{"compound": "monoclinic RbLiCuAs", "space_group": "P2_1/m, monoclinic", "method": "HSE06", "hole effective mass (harmonic mean over directions) [m_0]": 0.378}
{"compound": "RbKCl2", "space_group": "Fm-3m", "method": "OFR2", "hole effective mass (harmonic mean over directions) [m_0]": 1.544}
{"compound": "monoclinic InSbS", "space_group": "C2/m, monoclinic", "system": "two-dimensional (2D) nanosheet, 4 layers thick", "method": "mTASK", "hole effective mass (harmonic mean over directions) [m_0]": 5.738}
{"compound": "monoclinic GaAl3As2Sb2", "space_group": "Pm, monoclinic", "method": "PBEsol", "hole effective mass (harmonic mean over directions) [m_0]": 0.301, "Voigt–Reuss–Hill shear modulus [GPa]": 34.26, "Young's modulus (Voigt–Reuss–Hill average) [GPa]": 86.69, "Voigt-Reuss-Hill Poisson ratio ν_VRH": 0.265, "Vickers hardness predicted by an empirical model [GPa]": 5.173, "vL (polycrystal) [km s⁻¹]": 4.949}
{"compound": "tetragonal KNa2VO4", "space_group": "I-42m, tetragonal", "method": "r2SCAN", "remark": "doubtful", "hole effective mass (harmonic mean over directions) [m_0]": 3.654}
{"compound": "NaFeO6I", "space_group": "P312", "method": "r2SCAN", "hole effective mass (harmonic mean over directions) [m_0]": 2.541, "maximum local spin moment [Bohr magnetons]": 1.732}
{"compound": "triclinic YGaI2Cl2", "space_group": "P-1, triclinic", "method": "r2SCAN+rVV10", "hole effective mass (harmonic mean over directions) [m_0]": 0.772, "Voigt–Reuss–Hill shear modulus [GPa]": 5.49, "Young's modulus (Voigt–Reuss–Hill average) [GPa]": 14.47, "highest Γ-point phonon frequency of the simulation cell [1/cm]": 262.0, "alloy formation enthalpy from the C2/m parent compounds YGaI4 and YGaCl4 [meV atom⁻¹]": 9.219, "Voigt-Reuss-Hill Poisson ratio ν_VRH": 0.318}
{"compound": "monoclinic CsMgTlTe2", "space_group": "C2/m, monoclinic", "method": "AM05", "hole effective mass (harmonic mean over directions) [m_0]": 3.182}
{"compound": "tetragonal NaAgZnSnS4", "space_group": "I-4, tetragonal", "method": "HSE06", "remark": "doubtful", "hole effective mass (harmonic mean over directions) [m_0]": 0.659}
{"compound": "monoclinic Hf3Zr2S2Se8", "space_group": "Cm, monoclinic", "system": "two-dimensional (2D) nanosheet, 2 layers thick", "method": "r2SCAN+rVV10", "hole effective mass (harmonic mean over directions) [m_0]": 0.209}
{"compound": "monoclinic CaLaAgSe3", "space_group": "P2_1/m, monoclinic", "method": "OFR2", "hole effective mass (harmonic mean over directions) [m_0]": 0.928}
{"compound": "monoclinic SnSe", "space_group": "P2_1/m, monoclinic", "system": "two-dimensional (2D) nanosheet, 2 layers thick", "method": "LDA", "remark": "doubtful: the cells may differ in a second way, such as a distortion that only some of them made, so their differences needn't come from the stated change", "hole effective mass (harmonic mean over directions) [m_0]": 0.144}
{"compound": "orthorhombic Rb3KNa2Li2Te4", "space_group": "Fmm2, orthorhombic", "method": "TASK", "remark": "doubtful", "hole effective mass (harmonic mean over directions) [m_0]": 1.198}
{"compound": "tetragonal B3N2P", "space_group": "I-4m2, tetragonal", "method": "r2SCAN", "remark": "doubtful", "hole effective mass (harmonic mean over directions) [m_0]": 0.280}
{"compound": "In3GaSe3S", "space_group": "Pm", "method": "TM", "hole effective mass (harmonic mean over directions) [m_0]": 0.268}
{"compound": "triclinic C14N2H6SeS", "space_group": "P1, triclinic", "method": "rVV10", "remark": "doubtful", "hole effective mass (harmonic mean over directions) [m_0]": 0.556}
{"compound": "orthorhombic Au2SnS2Te", "space_group": "Cmc2_1, orthorhombic", "method": "PBEsol", "hole effective mass (harmonic mean over directions) [m_0]": 0.748}
{"compound": "monoclinic Mg2Cd2Te3S", "space_group": "Cm, monoclinic", "method": "GLLB-SC", "hole effective mass (harmonic mean over directions) [m_0]": 0.423}
{"compound": "wolframite-type MgMoO4", "space_group": "P2/c, monoclinic", "method": "PBEsol", "remark": "doubtful", "hole effective mass (harmonic mean over directions) [m_0]": 2.919}
{"compound": "SrCa2V2O8", "space_group": "C2/m", "method": "LDA", "hole effective mass (harmonic mean over directions) [m_0]": 2.574}
{"compound": "rhombohedral ordered Mg0.2Cd0.8Te", "space_group": "R3m, rhombohedral", "method": "SG4", "hole effective mass (harmonic mean over directions) [m_0]": 0.197}
{"compound": "monoclinic In2MnHfTiS6", "space_group": "C2, monoclinic", "method": "mBEEF", "hole effective mass (harmonic mean over directions) [m_0]": 0.347, "maximum local spin moment [Bohr magnetons]": 4.373}
{"compound": "monoclinic Zn2MgCdS3Se", "space_group": "Pm, monoclinic", "method": "LDA", "remark": "doubtful", "hole effective mass (harmonic mean over directions) [m_0]": 0.611}
{"compound": "monoclinic Cd2Zn4STe5", "space_group": "Cm, monoclinic", "method": "PBEsol", "hole effective mass (harmonic mean over directions) [m_0]": 0.183}
{"compound": "YAgSnTe3", "space_group": "P21/m", "method": "r2SCAN+SOC", "hole effective mass (harmonic mean over directions) [m_0]": 0.436}
{"compound": "trigonal YSnSbO6", "space_group": "P-31m, trigonal", "method": "PBEsol", "hole effective mass (harmonic mean over directions) [m_0]": 4.313}
{"compound": "Hg2Zn3S5", "space_group": "Imm2", "method": "PBEsol", "hole effective mass (harmonic mean over directions) [m_0]": 0.673, "Voigt–Reuss–Hill shear modulus [GPa]": 25.28, "Young's modulus (Voigt–Reuss–Hill average) [GPa]": 67.67, "Voigt-Reuss-Hill Poisson ratio ν_VRH": 0.338, "vL (polycrystal) [km s⁻¹]": 4.197}
{"compound": "GdAlF6", "space_group": "Fm-3m", "method": "PBEsol", "remark": "doubtful", "hole effective mass (harmonic mean over directions) [m_0]": 4.639}
{"compound": "monoclinic ZnCdIn2Ga2Se4Te4", "space_group": "C2, monoclinic", "method": "HSE06", "hole effective mass (harmonic mean over directions) [m_0]": 0.294, "alloy formation enthalpy from the C2 parent compounds CdInGaSe2Te2 and ZnInGaSe2Te2 [meV atom⁻¹]": 3.203}
{"compound": "monoclinic AlInV2O8", "space_group": "C2/m, monoclinic", "method": "r2SCAN", "remark": "doubtful", "hole effective mass (harmonic mean over directions) [m_0]": 2.038}
{"compound": "monoclinic Sb2TaVO8", "space_group": "Cm, monoclinic", "method": "r2SCAN", "hole effective mass (harmonic mean over directions) [m_0]": 3.380}
{"compound": "In3Ga5Al2P6As4", "space_group": "C2", "method": "SG4", "hole effective mass (harmonic mean over directions) [m_0]": 0.171, "alloy formation enthalpy from the I-4m2 parent compounds In4AlP3As2 and Ga4AlP3As2 [meV atom⁻¹]": 13.16}